First-principles data

| formula | symmetry | system | theory | remark | ionization energy [eV] |
|---|---|---|---|---|---|
| rhombohedral InGaSSe | R3m, #160 | sheet, 3-layer | PBE0@PBE | doubtful | 5.63 |
| trigonal PtS2 (platinum disulphide) | P-3m1, #164 | sheet, 2-layer | r²SCAN | - | 5.74 |
| Ga4TeSeS2 | Cm | sheet, 2 layers | rev-vdW-DF2 | doubtful | 5.76 |
| tetragonal ordered Sn0.5Ge0.5O2 | P-421m, #113 | (100) facet, film thickness 6.9 Å | GGA-PBEsol | - | 8.03 |
| PbSnO2 (lead tin oxide) | - | sheet | PBE0@PBE | doubtful | 5.37 |
| cubic Si (elemental silicon) | Ia-3, #206 | (001) facet, hydrogen-terminated film, 13.3 Å thick | HSE03 | - | 4.48 |
| trigonal AgCuBr2 (silver copper bromide) | P3m1, #156 | (11-20) facet, film thickness 8.3 Å | GGA-PBEsol | - | 5.34 |
| trigonal Ge2SiC | P3m1, #156 | (11-20) facet, film thickness 7.1 Å | r²SCAN+rVV10 | - | 4.84 |
| monoclinic GaInAlN3 (gallium indium aluminum nitride) | C2/m, #12 | (100) facet, film thickness 22.5 Å | LDA | - | 6.91 |
| θ-Al2O3 | C2/m | (100) surface, 11.5 Å film | GGA-PBEsol | - | 6.98 |
| orthorhombic SnSO4 (tin(II) sulfate) | Pnma, #62 | sheet, 2-layer | rev-vdW-DF2 | - | 8.29 |
| monoclinic ordered Mg0.25Cd0.75O | Cm, #8 | (010) facet, film thickness 7.1 Å | r²SCAN | - | 6.04 |